Simulation summary

Task: estimate the DFT-HSE06 result for a (010)-oriented TiW2NbO8 surface (space group Cmm2) (film 3.4 angstroms in thickness) (remark: doubtful).
Answer: work function 5.11 eV